Ta_3 supported on β-Si3N4 (10-10) with 4.5 NH2 per nm² and 4.5 NH per nm² (unreacted adsorbed state) was studied in DFT-PBEsol (remark: the same calculation in r2SCAN+rVV10 missed its lab check; may include a change of the surface itself; rests on an intact structure that is metastable against reacting with the surface; the flat form isn't level), where its energy of the heaped or upright form less the flat-lying form equals 1.13 eV.